First-principles data

GGA-PBE gives NiCoHfSi₂ (space group #119) a near-Fermi-level density of states (DOS, window half-width ≈ 0.2 eV) of 0.536 states/eV per atom, a spin polarisation of the electronic states near the Fermi level of 9.51 % and a maximum site-projected spin moment of 0.525 μB.